Calculated properties

PBEsol run on Cd3ZnSTe3 (Amm2, No. 38), neutral Te vacancy defect (next to 3 Cd and 1 Zn), 32-atom cell, from the pure elements finished: E_form = 1.62 eV
r2SCAN run on In5Al2N2P5 (Imm2), neutral P vacancy (site 5 of 5), 28-atom cell, from the pure elements finished: E_form = 2.27 eV
PET-OMat-S (machine-learned potential) run on TiTaRu4Al2 (P4/mmm, No. 123), neutral Al vacancy defect (site 2 of 2), 32-atom cell, from the pure elements finished: E_form = 4.81 eV
r2SCAN run on Fe4RhPd4 (I4/mmm, No. 139), neutral Pd vacancy defect, 27-atom cell, from the pure elements finished: E_form = 1.76 eV